First-principles data

We ran PBEsol+SOC on CoTiY2Si2 [P-4m2] and found that its mean density of states in a window of roughly ±0.2 eV centred on E_F is 0.999 states/eV per atom, its max. atomic spin moment m_s is 0.199 Bohr magnetons and its max. abs. orbital moment on a single atom is 0.004 Bohr magnetons.

We ran GGA-PBEsol on Zn6ScY [P4/mmm] and found that its mean density of states in a window of roughly ±0.2 eV centred on E_F is 0.780 states/eV per atom.

When VW2S3Se3 [Cm] (under biaxial strain of +3% in the (100) plane) is calculated with r2SCAN meta-GGA, the mean density of states in a window of roughly ±0.2 eV centred on E_F is 0.362 states/eV per atom.

We ran r2SCAN meta-GGA on In2V3TiGe2 [P3m1] and found that its mean density of states in a window of roughly ±0.2 eV centred on E_F is 0.868 states/eV per atom.